TaGe [I41md], on the lattice of TaP
functional: GGA-PBEsol
density of states N(E) averaged over approximately EF ± 0.2 eV: 0.779 states/eV per atom
average vF: 2.590 10⁵ m/s

Pd2LaSr [P4/mmm]
functional: WC
density of states N(E) averaged over approximately EF ± 0.2 eV: 0.519 states/eV per atom

RuBaAsO6 [P312]
functional: GGA-PBEsol
remark: not the ground state
density of states N(E) averaged over approximately EF ± 0.2 eV: 0.360 states/eV per atom
spin polarization P close to the Fermi level: 59.81 %
largest local spin magnetic moment μ_spin: 1.453 μ_B

AlMo7 [Cmmm]
functional: GGA-PBEsol
density of states N(E) averaged over approximately EF ± 0.2 eV: 0.749 states/eV per atom
Hill shear modulus: 96.29 GPa
modulus of elasticity (Hill average): 256.5 GPa
Poisson's ratio from the Hill-averaged bulk and shear moduli: 0.332
polycrystalline longitudinal sound velocity: 6.325 km s⁻¹
aggregate shear-wave velocity VS: 3.174 km s⁻¹

CuRh2ScB [P4/mmm]
functional: r²SCAN
density of states N(E) averaged over approximately EF ± 0.2 eV: 0.310 states/eV per atom

Ru2ZrSc [P4/mmm]
functional: HISS+SOC
density of states N(E) averaged over approximately EF ± 0.2 eV: 0.296 states/eV per atom
average vF: 8.121 10⁵ m/s

Al2PtNb [P4/mmm], [001] axis strained uniaxially by -0.75%
functional: HSE
density of states N(E) averaged over approximately EF ± 0.2 eV: 0.356 states/eV per atom
average vF: 5.404 10⁵ m/s

In2ZnAg3 [P4/mmm]
functional: r2SCAN+SOC
density of states N(E) averaged over approximately EF ± 0.2 eV: 0.272 states/eV per atom

CdPd [Pm-3m], at the lattice parameters of PdIn
functional: GGA-PBEsol
density of states N(E) averaged over approximately EF ± 0.2 eV: 0.412 states/eV per atom

Sc2CSb [P63/mmc]
functional: r²SCAN
density of states N(E) averaged over approximately EF ± 0.2 eV: 0.286 states/eV per atom

CuAuBa2P2 [P-6m2]
functional: LDA
density of states N(E) averaged over approximately EF ± 0.2 eV: 0.162 states/eV per atom

VNbB8 [C2/m], at p = 6 GPa
functional: revTPSS
density of states N(E) averaged over approximately EF ± 0.2 eV: 0.300 states/eV per atom